Calculated properties

When a surface F atom (bonded to Al; level with the adsorbate-free surface's top heavy atom; one of 3 alike) beside intact adsorbed MeOH on AlN(0001) surface with three F atoms per four surface Al atoms (1.00 nm⁻² coverage) is calculated with r²SCAN+rVV10 (remark: the slab has an unscreened polarization field; a bond of the surface opens), the F-Al bond distance is 1.67 Å. We ran RPBE//r²SCAN+rVV10 on the etch step (*Si)2(*SiH)SiH + CF3(g) → (*Si)2(*SiH)Si• + CHF3(g) (CF3• taking H) on Si(100)-(2×1), with one H on each dimer atom (1.18 nm² cell) (remark: r2SCAN+rVV10 missed its lab check on barriers; semilocal DFT tends to lower or remove radicals' barriers) and found that its activation barrier relative to the adsorbed reactants is 0.03 eV, its TS energy relative to isolated reactants is 0.18 eV, its Ea,rev (from adsorbed products) is 1.19 eV and its overall energy barrier (largest increase from any state to a subsequent one, including desorption) is 0.18 eV. We ran HSE06 hybrid DFT on F replacing O neighboring an O vacancy defect (F_O–Vac_O) in low quartz (silicon(IV) oxide) (net spin moment: 0 μB for charge +1, 1 μB for charge 0) (remark: such energies were too low in their lab check) and found that its vertical luminescence energy for conduction-band electron capture, initial defect charge +1 is 0.39 eV, its E_abs for electron photoemission to the conduction band from q = 0 (vertical) is 4.91 eV, its vertical emission energy for recombination of a valence band hole with the defect in charge state 0 is 2.91 eV and its vertical optical transition energy for hole ionization at q = +1 is 7.43 eV. When the reaction Rh(EtCp)(cod)* → Rh(EtCp)* + cod* on Rh(211) precovered with 7.9 NH per nm² (1.78 nm² cell, cod: 1,5-cyclooctadiene) is calculated with r²SCAN+rVV10//rev-vdW-DF2 (remark: the same calculation in rev-vdW-DF2 missed its lab check on clean surfaces' barriers; the energy of spin polarization is rev-vdW-DF2's; the clean surface was searched harder than the layer; DFT didn't follow the whole path; the slab's lower magnetic state isn't used; it binds differently on the clean surface; the clean surface's value is doubtful), the transition-state energy relative to that on the clean surface, both referenced to the gas phase is 4.01 eV. We ran RPBE + defect scattering theory on interstitial N neighboring an Al vacancy defect (N_i–Vac_Al) in titanium trialuminide in I4/mmm, No. 139 (Al(4d) vacancy, DO22 structure) (remark: not checked against measurements) and found that its average residual resistivity per at.% over crystal directions, dilute limit is 25.2 μΩ cm per at.%. We ran ωB97X-D3(BJ) on gaseous ZrCl3(dmae)⁺ (doublet, rearranged, cation of: trichloro(2-dimethylaminoethoxo)zirconium) and found that its Hirshfeld atomic charge of Zr is 0.71 e, its least positive Hirshfeld charge at a single Cl center is -0.17 e, its max. Hirshfeld charge on one Cl atom is -0.14 e, its Hirshfeld spin population ρ_spin(Zr) is 0.00 and its per-atom Cl Hirshfeld spin population is 0.00. We ran ωB97M-V/SMD//B3LYP-D4 on the aqueous cleavage of the Si-Ge bond of Si(GeH3)(OH)2-GeH3 (a cluster model of SiGe) by HF2⁻ (2 further explicit waters, etchant at 1 mol/L, associative path) (remark: this method missed its lab check) and found that its electronic energy change from the isolated reactants to the product complex is -146.2 kJ mol⁻¹. We ran r2SCAN meta-GGA on N replacing O neighboring a Zn vacancy defect (N_O–Vac_Zn) in zinc monoxide (charge +1, C1 symmetry, local vibrational mode: the highest of 3, mainly a stretch of O-N) (remark: the defect's name may not fit its relaxed structure) and found that its fractional contribution of the defect's nitrogen atom to the kinetic energy of the mode is 0.52, its modal KE fraction (O neighbour, 1.24 Å from defect N) is 0.48 and its angle of the mode eigenvector to the crystallographic c axis at the defect's nitrogen atom is 75 °. We ran r2SCAN meta-GGA on Ti replacing Hf neighboring Y replacing Hf (Ti_Hf–Y_Hf) in monoclinic hafnium(IV) oxide in P2_1/c, No. 14 (most favourable atomic arrangement for each defect charge) (remark: the pair may not be bound; not checked against measurements) and found that its relaxation volume in charge state -3 with the Fermi level at the valence band maximum is 13.1 Å3 and its charge-state -3 relaxation volume, Fermi level pinned to the conduction band edge is 10.5 Å3. We ran LC-ωPBE-D3(BJ)/SMD//B3LYP-D4 on the aqueous cleavage of the Hf-O bond of Hf(OH)3-OAl(OH)2(H2O) (a cluster model of doped or mixed HfO2) by HCl (3 extra explicit H2O, [preassociated etchant] = 1 M, direct route, no adduct) (remark: this method missed its lab check; the change with temperature is unreliable; the metal has fewer neighbors than in many solids, so may react far more easily than its film; the metal may hold too few waters; ωB97M-V's barriers on metals are below measured ones; forms with a further bridge, which can be much lower, were left out) and found that its common logarithm of the transition-state theory (TST) rate per bond per second with 1 molar pre-associated etchant at 80 °C is 3.9. We ran r2SCAN meta-GGA on O at a vacancy of Pd near Pd on Al's site in Pd2Al3 in P-3m1, No. 164 (replacing one 1a Al atom) (remark: probably only metastable against splitting into two defects) and found that its distance from the O defect atom to the nearest Pd site of the perfect lattice is 1.39 Å. When Fe on Ge's site in rutile GeO2 in P42/mnm (charge +1, spin 3/2, about D2h symmetry, nucleus: O with 3 Ge at 1.88 to 1.91 Å, 3.92 Å from the atom with the most spin, mean of 8 alike) is calculated with HSE06 hybrid DFT, the ¹⁷O HFC principal value Aii (lowest in magnitude) is 0.01 MHz, the ¹⁷O principal hyperfine coupling constant (middle by magnitude) is -0.01 MHz, the oxygen-17 hyperfine interaction tensor eigenvalue farthest from zero is -0.89 MHz and the core-polarization contribution to the ¹⁷O isotropic hyperfine coupling constant is 0.11 MHz. When a Zn atom (bonded to 4 O; 3.47 Å from the defect) (the lower in coupling of 2 such) at an O vacancy (charge 0; the missing O was bonded to 2 Ga and 2 Zn; nearest metals Ga at 1.5 Å, Ga at 1.6 Å, Zn at 2.5 Å, Zn at 2.8 Å and Zn at 3.3 Å) in amorphous In-Ga-Zn oxide (In:Ga:Zn = 1:1:4) is calculated with r2SCAN meta-GGA (remark: such values missed their lab check; a learned potential made the glass; includes a lasting rearrangement of the glass), the C_Q (e²qQ/h) of ⁶⁷Zn is -7.8 MHz and the η (EFG) is 0.04. We ran r2SCAN meta-GGA on Cu diffusing by the vacancy mechanism in Ru2Al3 in I4/mmm, No. 139 (Al-site substitutional–vacancy pair, vacancy also on the Al site) (remark: not checked against measurements; an upper bound; activation energies built on it missed their lab check) and found that its activation energy for migration within the (001) plane is 0.91 eV, its upper bound on the 3D migration barrier is 2.61 eV and its highest saddle-point energy for solute jumps, relative to the most stable solute–vacancy pair is 0.40 eV. When NH2 adsorbed on the clean α-Al2O3(1-102) surface (undissociated, 0.82 molecules/nm²) is calculated with r²SCAN+rVV10, the sum of the net atomic Bader charges over the adsorbate is -0.07 e, the vacuum level shift ΔE_vac due to adsorption is -0.58 eV and the absolute value of the Hirshfeld magnetic moment on the adsorbate is 0.87 Bohr magnetons. We ran HSE06 on r²SCAN+rVV10 geometries on a freestanding ZrO2 membrane with (010) faces and 2 cation layers, derived from the polar oIII polymorph (Pca2_1) (polar axis [001], no adsorbates) (remark: not checked against measurements; it may have no barrier to the lower form; only metastable) and found that its surface energy γ (mean of both faces) is 1.57 J/m^2 and its ΔE_tot w.r.t. the bulk P21/c phase is 1378.3 meV per cation. We ran r²SCAN on r²SCAN+rVV10 geometries on an N atom (bonded to 2 H and C, and to Mo of the surface) of intact adsorbed MeNH2 on bare Mo(110) slab (0.89 nm⁻² coverage) and found that its ground-state Bader charge of N is -1.24 e, its QTAIM charge of N in the presence of the core hole, including the hole's charge is -1.33 e and its Bader electrons gained by the adsorbate upon core-hole creation (overestimates the charge transfer) is 0.47. When an interstitial O defect in the near-interface region of an amorphous HfO2/monolayer WS2 stack (3.7 Å from interface 2 in a-HfO2, bonded to 2 Hf for q = 0 and to 4 Hf for q = -2) is calculated with HISS (remark: one site in one model; includes a wider rearrangement of the stack; the defect moves or rebonds away from this site; its depth differs with its charge; the same calculation in HSE06 missed its lab check), the defect level (0/-2) above the valence band edge of monolayer WS2 is 0.87 eV. We ran RPBE//r²SCAN+rVV10 on the removal of one surface atom as GeCl(g) on Ge(100)-(2×1), with one OH and one H on each dimer, and every OH on the same side of the row, after replacing 0.8 OH per nm² by Cl (1.28 nm² cell) (remark: not checked against measurements; an upper bound) and found that its ΔE_rem (minimum over sites found, any ligands supplied by the surface) is 3.66 eV. We ran RPBE on Si diffusion along the Σ17 (530)[001] symmetric tilt grain boundary in bcc W (remark: the same calculation in r2SCAN missed its lab check; may depend on the cell's width) and found that its activation energy in the easiest direction minus the bulk value is -2.74 eV and its Qgb,min − Q_bulk + E_seg is -3.91 eV. We ran r²SCAN+rVV10 on the reaction Si-Si + HBr → Si-Br + H-Si of one molecule with one Si-Si bond in hydrogenated amorphous silicon-carbon alloy (a-SiC:H) with 42 at.% H (model composition Si40C44H60) (at one 2.31 Å bond picked as typical, with the attacked Si bonded to 1 H, 2 C and 1 Si, and the leaving Si to 2 C and 2 Si at angles of 103°, 113° and 114° to the bond, with the molecule beside it, before it reacts) (remark: the glass is a bond-switching model) and found that its net Bader charge of the silicon atom under attack is 1.89 e, its AIM charge on the departing silicon atom is 1.69 e, its net atomic charge of the molecule's Br from Bader analysis is -0.21 e and its AIM charge on the hydrogen atom being transferred is 0.18 e. When an O atom (bonded to 3 Zn; 2.94 Å from the defect) at an O vacancy holding one H (charge -1; as H on metal; the missing O was bonded to 1 Ga and 2 Zn; nearest metals Ga at 1.5 Å, Zn at 1.5 Å, Zn at 1.9 Å, Zn at 3.1 Å and Zn at 3.2 Å) in amorphous Ga-Zn mixed oxide with a molar Ga-to-Zn ratio of 1:5 is calculated with LAK on r²SCAN geometries (remark: such values missed their lab check; a learned potential made the glass; it may ionize in a larger cell; metals trap two of the electrons, and in HSE06 such forms are almost never as stable as charge +1), the ¹⁷O C_Q is 2.05 MHz. When wurtzite GaN with 4.17% Li and 8.33% Si on the cation sublattice (σ = 0, Ga42Si4Li2N48 SQS (one configuration), homogeneous P reversal, wurtzite → h-BN-like → inverted wurtzite) is calculated with DFT-LDA (remark: the same calculation in r2SCAN+rVV10 missed its lab check; real films switch at far lower fields), the intrinsic Ec from the steepest slope of the path (forward) is 41.8 MV/cm and the intrinsic Ec from the steepest slope of the path (backward) is 43.0 MV/cm. When an O atom (bonded to 3 In and 1 Zn at 1.99 to 2.37 Å) (the lower in coupling of 2 such) in amorphous In-Zn mixed oxide with a molar In-to-Zn ratio of 5:1 (pristine, quenched model 6) is calculated with HSE06 on r²SCAN geometries (remark: such values missed their lab check; a learned potential made the glass), the ¹⁷O C_Q is -2.75 MHz. We ran HSE06 hybrid DFT on a vacant O site near the interface of SiO2 on both polar faces of Al0.25Ga0.75N (3.0 Å into the amorphous SiO2 from interface 1, the metal face, (0001), of Al0.25Ga0.75N against SiO2, total charge 0, reaction: Si-Si + H2O → Si-OH + H-Si) (remark: one path at one site in one model; the molecule starts bonded to another atom; may include a change elsewhere in the stack; not checked against measurements) and found that its EIS − E(site⁰) − E(H2O, gas) is -1.25 eV. When an ordered monolayer of the alkene C20H40 (C-H* + R-CH=CH2 → C-CH2CH2R*, R = octadecyl) on diamond(111), with one H on each top C atom (4.56 molecules per nm², 1 per cell) is calculated with BEEF-vdW on rev-vdW-DF2 geometries (remark: this kind of calculation missed its lab check; such changes were mostly too negative), the ΔWF upon coating (vacuum-level offset, band bending not included) is -0.42 eV. When H_i in the interfacial region of Al2O3 on Ge(001) (4.6 Å into the amorphous Al2O3 from interface 1, the upper (001) face of Ge against Al2O3, bonded to 1 O at charge +1, bonded to 2 Al at charge -1, Fermi level at the VBM of Ge, against H2 molecules) is calculated with HISS (remark: one site in one model; not checked against measurements), the defect formation energy in charge state -1 is 3.08 eV. We ran r2SCAN meta-GGA on an In atom (neighbours O at 1.99, 2.09, 2.12 and 2.49 Å; H at 1.77 Å; nearest metal Zn at 2.94 Å; 1.77 Å from the defect) at an O vacancy holding one H (charge +1; as H on metal; the missing O was bonded to 2 In and 2 Zn; nearest metals In at 1.8 Å, In at 2.1 Å, Zn at 2.4 Å, Zn at 2.7 Å and Zn at 2.9 Å) in a-In–Ga–Zn–O with cation ratio In:Ga:Zn = 5:1:6 (remark: such values missed their lab check, which had only other elements; a learned potential made the glass; includes a lasting rearrangement of the glass; the sign means little, as η is near 1) and found that its ¹¹⁵In quadrupole coupling C_Q (eQV_zz/h) is -332 MHz and its η (EFG) is 0.88. When the gas-phase dissociation LaCl2(OSiMe3)⁻ → LaCl(OSiMe3) + Cl⁻ is calculated with ωB97M-V//ωB97X-D3(BJ) (remark: not checked against measurements), the 0 K dissociation energy is 2.85 eV. We ran PBEsol on rescaled r²SCAN geometries on migration of the S interstitial in Ni2Al3 in P-3m1, No. 164 (in its equilibrium configuration S kicks out a host Ni atom and occupies its site) (remark: not checked against measurements; the lowest interstitial has a host atom off its site, which may take a high barrier to reach; in the undisturbed crystal it would dissolve less, bind to vacancies more strongly and perhaps move faster; reaching this path from the most stable site may cost more) and found that its activation energy for migration in the (001) plane neglecting zero-point energy is 0.70 eV and its energy barrier to diffusion parallel to the (001) plane with zero-point vibrational energy from r2SCAN is 0.68 eV. When gaseous PhNHMe (name: N-methylaniline) is calculated with G0W0@ωB97X-D3(BJ)//ωB97X-D3(BJ), the BE of occupied level 1 (levels counted from the highest, degeneracies grouped) is 7.7 eV, the BE of occupied level 2 (levels counted from the highest, degeneracies grouped) is 9.0 eV, the BE of occupied level 3 (levels counted from the highest, degeneracies grouped) is 10.6 eV, the BE of occupied level 4 (levels counted from the highest, degeneracies grouped) is 12.0 eV, the BE of occupied level 5 (levels counted from the highest, degeneracies grouped) is 12.5 eV and the BE of occupied level 6 (levels counted from the highest, degeneracies grouped) is 12.7 eV. When Zr replacing Ga neighboring an O vacancy defect (Zr_Ga–Vac_O) in beta-gallium sesquioxide in C2/m, No. 12 (on a 6-coordinated Ga (⟨Ga–O⟩ = 2.00 Å) and a 4-coordinated O (⟨O–Ga⟩ = 2.01 Å), M = 1 μB (q = +2) and 0 μB (q = +1), metastable structure at q = +2, +1) is calculated with DD-r²SCAN (remark: one charge is never the lowest (negative U); the pair isn't bound at some charges), the ε(2+/+) − Ev is 3.11 eV and the Ec − ε(2+/+) is 2.43 eV.